Calculations on the reaction Sn (second layer) + Si (top layer) → Sn (top layer) + Si (second layer) (direct exchange between the top two layers; the two bonded atoms swap places directly, with no adatom or vacancy to help) on Si(001)-(2×1):H (cell cross-section 2.36 nm² parallel to the surface) with transition-state theory on r2SCAN+rVV10 (remark: not checked against measurements) yield a log10 of the rate constant of crossing the barrier in s⁻¹ (400 °C) of -8.9, a log10 of the rate constant of crossing the barrier in s⁻¹ (600 °C) of -3.7, a log10 of the rate constant of crossing the barrier in s⁻¹ (800 °C) of -0.3 and a log10 of the rate constant of crossing the barrier in s⁻¹ (1000 °C) of 1.9. Calculations on the gas-phase reaction Fe(acac)3 + HF → FeF(acac)2 + Hacac (acac: acetylacetonato) with transition-state theory on PBE0-D3(BJ)//ωB97M-V (remark: not checked against measurements; a ground state's spin is unsure; the barrier from the reactants' complex may be much higher) yield a log10 of the rate per molecule in s⁻¹ under 100 Pa of the co-reactant (200 °C) of -2.0, a log10 of the rate per molecule in s⁻¹ under 100 Pa of the co-reactant (300 °C) of -1.4 and a log10 of the rate per molecule in s⁻¹ under 100 Pa of the co-reactant (400 °C) of -1.0. Calculations on the reaction FeF2(CO)3(g) + e⁻ → FeF2(CO)2(g) + CO⁺(g) + 2e⁻ with B2GP-PLYP-D3(BJ)//ωB97X-D3(BJ) (remark: not checked against measurements) yield a thermochemical threshold energy at 0 K of 14.27 eV. Calculations on the gas-phase reaction W(CO)5(NH3) → W(CO)5 + NH3 with r2SCAN-D4//PBE0-D3(BJ) (remark: this method missed its lab check) yield a bond dissociation enthalpy at 298 K of 138.0 kJ/mol. With ωB97X-D3(BJ), we obtain for the gas-phase oxidative addition of Si2H6 to Pt(CH3)2 to form Pt(SiH3)2(CH3)2 a Hirshfeld charge on the Pt in the first reactant of 0.17 e, a Si-Si distance (reacting bond in the second reactant) of 2.33 Å, a Si-Si Mayer bond order (reacting bond in the second reactant) of 0.95 and a Hirshfeld charge on the Si at the reaction site in the second reactant of 0.2 e. With harmonic transition-state theory on optB88-vdW//rev-vdW-DF2, we obtain for MoOCl4(a) → MoOCl3(a) + Cl(a) on the Mo(321) facet (remark: the same calculation in rev-vdW-DF2 missed its lab check on barriers; it probably has a faster way to split; further bonds break past the saddle) a log10 of the forward rate constant in s⁻¹ (200 °C) of 12.0, a log10 of the forward rate constant in s⁻¹ (300 °C) of 12.1, a log10 of the forward rate constant in s⁻¹ (400 °C) of 12.2, a log10 of the backward rate constant in s⁻¹ (300 °C, per site at unit coverages) of -2.5 and a log10 of the reaction probability per collision from the gas (300 °C) of 0.0. Calculations on the reaction [C2H3O2]* + MoCl5 → Cl* + [C2H3O2]MoCl4* at a full inhibitor layer of acetic acid (bound by AcOH + OH* → C2H3O2* + H2O; 5.4 per nm²) on a-Al2O3 with a surface OH coverage of 7.2 per nm² (at a gas pressure of 10 Pa, in a 1.11 nm² simulation cell) with transition-state theory on r2SCAN+rVV10 (remark: not checked against measurements; an unconfirmed saddle; one patch of a glass that a learned potential made; other bonds change too; the product can fall back, so it assumes a further step that takes 1 s; the reference layer relaxed to a lower form; the slab has a lower form; with estimated vibrations) yield a log10 of the net rate per site in s⁻¹, ignoring competing reactions (250 °C) of -14.1, a log10 of the net rate per site in s⁻¹, ignoring competing reactions (400 °C) of -14.4 and a log10 of the net rate per site in s⁻¹, ignoring competing reactions (550 °C) of -14.6. Calculations on perovskite CaTiO3 ((001) film at +3% biaxial strain, space group Pmn21) with PBEsol (remark: not checked against measurements) yield a calculated band gap of 2.83 eV. With PBE0-D3(BJ)//ωB97X-D3(BJ), we obtain for the gas-phase dissociation BH2Et → BHEt + H (remark: not checked against measurements) a bond dissociation energy at 0 K of 4.25 eV. Calculations on a free pair of neutral krypton and osmium atoms (state: lowest found, energy reference: free atoms) with scalar-relativistic CCSD(T) (remark: not checked against measurements; lacks spin-orbit coupling, which matters here; less sure, as one determinant describes the pair poorly) yield an interaction energy (2 Å apart) of 3.701 eV. With r2SCAN on r2SCAN+rVV10 geometries, we obtain for a (0001)-cut slab of B4 (wurtzite, P63mc) ZnO with 10 cationic layers and vacuum on both sides (clean surface) (remark: not checked against measurements; the relaxation didn't fully converge; unsure, as the film's gap is nearly or fully closed in r2SCAN+rVV10; includes the effect of the field from its faces' net charge) an excess energy per surface area (mean of both faces, relative to the crystal) of 2.008 J/m² and an energy relative to the bulk wurtzite (P63mc) phase of 226.6 meV per cation. With HSE06, we obtain for the self-trapped-hole peroxide state (q = +2) in a-In-Ga-Zn-O with In:Ga:Zn = 2:1:2 (on atoms within a few Å of an O site at the top of the valence band, originally bonded to In at 2.06 Å, In at 2.08 Å, Zn at 2.09 Å, Zn at 2.20 Å) (remark: a learned potential made the glass; not checked against measurements, and a related check on crystals missed; a single hole may be bound too weakly; one site in one model; a lower form of another sort isn't counted) an effective correlation energy U of -0.48 eV. Calculations on the step along [010] on the Al-ended (100) surface of RuAl [Pm-3m] (unreconstructed, one layer high, from the vicinal (501) surface with terraces 14.9 Å wide, lowest-energy edge termination in PBEsol at midway chemical potentials, whose least coordinated atom is Al with 6 neighbours, with 0.5 more Al atoms per period than the crystal and its terraces would have) with RPBE on rescaled PBEsol geometries (remark: such dipoles came out smaller than the few measured ones) yield a step dipole moment per period (positive if it lowers the work function) of -0.487 D. With HSE06, we obtain for Fe(C) in 4H-SiC (4H, Fe_C(k), q = 0, relaxed to an off-site Fe_i–V_C-like geometry) (remark: from a small supercell, whose images affect the defect strongly) a distance from Fe to Si (the 3 nearest Si among the neighbors of Fe and of its starting site) of 2.04 Å, a stretching force constant between Fe and Si (the 3 nearest Si among the neighbors of Fe and of its starting site) of 16.0 eV/Å², a distance from Fe to C (the nearest C among the neighbors of Fe and of its starting site) of 2.21 Å, a stretching force constant between Fe and C (the nearest C among the neighbors of Fe and of its starting site) of 3.8 eV/Å², a distance from Fe to C (the 2nd to 3rd nearest C among the neighbors of Fe and of its starting site) of 2.27 Å and a stretching force constant between Fe and C (the 2nd to 3rd nearest C among the neighbors of Fe and of its starting site) of 2.7 eV/Å². With ωB97M-V//ωB97X-D3(BJ), we obtain for the gas-phase dissociation GeMeI3⁻ → GeI3 + CH3⁻ (remark: not checked against measurements) a dissociation energy at 0 K of 4.93 eV. With RPBE, we obtain for W2 cluster on Ta(110) (most stable cluster geometry obtained, surface reaction not included) (remark: the same calculation in r2SCAN+rVV10 missed its lab check) a binding energy per atom against isolated adatoms (positive if bound) of 0.22 eV, an energy to detach one atom as an isolated adatom of 0.43 eV, an energy per atom relative to the bulk metal of 1.35 eV and a binding energy per atom against free atoms (positive if bound) of 6.30 eV. Calculations on a free pair of neutral molybdenum and tungsten atoms (state: lowest found, energy reference: free atoms) with scalar-relativistic Hartree-Fock (remark: not checked against measurements; lacks spin-orbit coupling, which matters here) yield an interaction energy (1.1 Å apart) of 133.8 eV, an interaction energy (1.2 Å apart) of 81.26 eV, an interaction energy (1.3 Å apart) of 49.33 eV, an interaction energy (1.4 Å apart) of 30.01 eV, an interaction energy (1.5 Å apart) of 18.55 eV and an interaction energy (1.6 Å apart) of 11.70 eV. With LAK + Boltzmann transport with a constant mean free path, we obtain for D022 Al3Ta (r2SCAN lattice parameters and atomic positions) (remark: the same calculation in r2SCAN missed its lab check; the mean Hall coefficient's sign depends on the scattering that is assumed) an ordinary weak-field Hall coefficient at 295 K (negative if electron-like) (field along a) of -7.00 ×10⁻¹⁰ m³/C, an ordinary weak-field Hall coefficient at 295 K (negative if electron-like) (field along c) of 36.9 ×10⁻¹⁰ m³/C and an ordinary weak-field Hall coefficient at 295 K (negative if electron-like) (averaged over directions) of 7.62 ×10⁻¹⁰ m³/C. With HSE06 ΔSCF on r2SCAN geometries, we obtain for a Ga atom (neighbours O at 1.79, 1.84, 1.85 and 1.87 Å; nearest metal Zn at 2.63 Å) in a-InGaZnO (In:Ga:Zn = 1:1:2) (defect-free quenched configuration #6) (remark: not checked against measurements; a learned potential made the glass) a core-level Ga 2p binding-energy shift (relative to its element's mean in the defect-free film) of -0.43 eV. Calculations on La on Hf's site in HfZrO4 [Pc] (polar orthorhombic phase, Hf and Zr in alternate (001) planes, charge 0, spin 1/2, about C1 symmetry, nucleus: Zr with 7 O at 2.05 to 2.23 Å, 3.18 Å from the atom with the most spin) with HSE06 (remark: a lower, rearranged state exists; the defect's images may have set the spin's place; the isotropic part is numerically unsure by about 3 MHz; the isotropic part lacks core polarization) yield a principal ⁹¹Zr hyperfine value (smallest in size) of 4.49 MHz, a principal ⁹¹Zr hyperfine value (middle in size) of 5.19 MHz and a principal ⁹¹Zr hyperfine value (largest in size) of 5.78 MHz. Calculations on Si-doped wurtzite Al0.75Sc0.25N with Si on 6.25% of cation sites and charge-compensating vacancies on 2.08% of cation sites ((0001)-oriented film at +1% biaxial strain, single Al32Sc12Si3N48 special quasirandom structure) with r2SCAN+rVV10 yield a volume per cation site of 22.52 Å³, a c/a ratio of 1.523, a mean internal parameter u of 0.3972 and a mean in-plane stress (positive if tensile) of 3.4 GPa. With r2SCAN, we obtain for polar orthorhombic (Pca21) ZrO2 with Y on 6.25% of the cation sites and compensating vacancies on 1.56% of the O sites ((111) film at +1% biaxial strain, one quasi-random Zr30Y2O63 cell, uniform polarization reversal with oxygen crossing the cation planes, through Pbcm) (remark: the same calculation in r2SCAN+rVV10 missed its lab check; real films switch at far lower fields) an intrinsic coercive field from the path's steepest slope (forward) of 16.9 MV/cm and an intrinsic coercive field from the path's steepest slope (backward) of 15.7 MV/cm. Calculations on an O dangling bond (backed by one Si) with F in place of the O (charge 0; 3.3 Å into the amorphous SiO2 from the interface at the Si face (0001) of 4H-SiC; nearest its centre are F at 0.0 Å, Si at 1.6 Å and O at 2.6 Å) in a stack of 4H-SiC slab with SiO2-covered polar surfaces with PBEsol on HSE06 geometries (remark: atoms' shifts narrowly missed their lab check; one small model of the interface) yield an initial-state Si 2p binding-energy shift caused by the defect (one atom 3.3 Å from the defect's centre) of -0.14 eV, an initial-state O 1s binding-energy shift caused by the defect (one atom 3.4 Å from the defect's centre) of -0.02 eV, an initial-state O 1s binding-energy shift caused by the defect (one atom 3.5 Å from the defect's centre) of 0.07 eV, an initial-state Si 2p binding-energy shift caused by the defect (one atom 3.6 Å from the defect's centre) of 0.16 eV, an initial-state O 1s binding-energy shift caused by the defect (mean over 2 atoms 3.8 Å from the defect's centre) of 0.10 eV and an initial-state O 1s binding-energy shift caused by the defect (one atom 3.9 Å from the defect's centre) of 0.13 eV. Calculations on a slab model of the monoclinic ZrO2 (011) surface (P21/c, free-standing, 5 cation layers) (clean surface) with r2SCAN+rVV10 (remark: not checked against measurements) yield a mean bond length of O bound to 2 cations (at the face with the higher vacuum level) of 2.05 Å, a mean Bader charge of O bound to 2 cations (at the face with the higher vacuum level) of -1.29 e, a mean bond length of O bound to 3 cations (at the face with the higher vacuum level) of 2.12 Å and a mean Bader charge of O bound to 3 cations (at the face with the higher vacuum level) of -1.29 e. With r2SCAN, we obtain for an ordered substitutional alloy with Mn occupying 1/8 of the Al sites in AlN [P6_3mc, #186] (B4 parent lattice, cell formula Al7MnN8, cell symmetry P3m1, total charge 0, tensile axis [0001], uniaxial stress conditions) a transverse strain (along [2-1-10], at 15% tensile strain) of -2.1 %, a transverse strain (along [2-1-10], at 16.2% tensile strain) of -2.1 %, a transverse strain (along [2-1-10], at 16.7% tensile strain) of -2.0 % and a transverse strain (along [2-1-10], at 17.5% tensile strain) of -2.0 %. With r2SCAN, we obtain for Ru-site W in amorphous Ru70Ta30 (mean value over the sites sampled) (remark: not checked against measurements; a learned potential made the glass; some hops don't start from their lowest state; sites were chosen for an easy hop of the host's atom) a binding energy to a neighbouring Ru vacancy (positive if they attract) of 0.17 eV and a barrier to hop into a neighbouring Ru vacancy of 0.37 eV. Calculations on thermally driven Ru ALD on the Ru(10-15) substrate from the acetylacetonate precursor Ru(acac)2(CO)2 with subsequent O3 and final H2 doses (doses: 10 Pa for 2 s then 100 Pa for 10 s then 100 Pa for 10 s, with 5 s purges, acac: acetylacetonate) with a mean-field microkinetic model on optB88-vdW//rev-vdW-DF2 (worse than guessing on published processes) (remark: this model missed its lab check; every site acts as a step edge in the model; the precursor already loosens a ligand as it lands; the model has no sink for the precursor's carbon, so any that stays limits growth) yield a lowest temperature of the ALD window (scanned from 50 to 400 °C) of 175 °C. With rev-vdW-DF2, we obtain for IrCl* dissociation to Ir* and Cl* on Ir(111) at a preadsorbed O coverage of 9.7 nm⁻² (1.03 nm² of surface per periodic cell) (remark: this method missed its lab check on clean surfaces' barriers; the layer rearranges into a higher form than its reference, and a lower one may exist; the barrier may be too high, as the path starts above the reactants' lowest state; the saddle has no imaginary mode on a rigid slab; the search may have missed a lower arrangement of the layer) an activation barrier from the adsorbed reactant of 2.17 eV and a reverse activation barrier from the separately adsorbed products of 1.57 eV. With ωB97M-V//PBE0-D3(BJ), we obtain for the gas-phase reaction Cd(OiPr)2 → Cd(OH)(OiPr) + propene (remark: not checked against measurements) an activation enthalpy at 298 K (one step) of 249.7 kJ/mol, a Gibbs energy of activation at 298 K and 1 bar (one step) of 245 kJ/mol, a Gibbs energy of activation at 500 K and 1 bar (one step) of 242 kJ/mol and a Gibbs energy of activation at 700 K and 1 bar (one step) of 239 kJ/mol. With HSE06 ΔSCF on r2SCAN+rVV10 geometries, we obtain for a C atom (in a molecule with no bond to the surface; bonded to N and 2 C; C-N 1.36 Å, C-C 1.39 to 1.41 Å) of intact adsorbed benzotriazole on amorphous SiO2 bearing 4.1 silicon-bound CH3 groups per square nanometer (surface coverage 0.69 nm⁻²) (remark: its lab check passed, but had no case like this; one small patch, and a learned potential made the glass) a core-level C 1s binding energy (from the vacuum level of the adsorbate-free surface, calibrated to one measured line) of 290.54 eV. With PBEsol ΔSCF on r2SCAN+rVV10 geometries, we obtain for a surface Ga atom (bonded to 3 O, and to Cl of the adsorbate; 1.2 Å below the adsorbate-free surface's top heavy atom) beside reacted SiHCl3 (split into Cl2HSi (on O) and Cl (on Ga)) on amorphous InGaZnO4 surface at a coverage of 6.9 OH per nm² (surface coverage 0.86 nm⁻²) (remark: its lab check passed, but had no case like this; one small patch, and a learned potential made the glass; the surface is metastable, as it has a lower form; other products may be lower) a core-level Ga 2p3/2 binding-energy shift (relative to the substrate's own line) of 0.75 eV. Calculations on Ta(Hf) in monoclinic HfO2 [P2_1/c, #14] (lowest-energy configuration for each charge state) with DD-r2SCAN (remark: not checked against measurements) yield a transition level above valence band (0/-1) of 5.63 eV, a pressure coefficient of the transition level's height above the valence band (0/-1) of 25 meV/GPa and a pressure coefficient of the transition level's depth below the conduction band (0/-1) of -17 meV/GPa.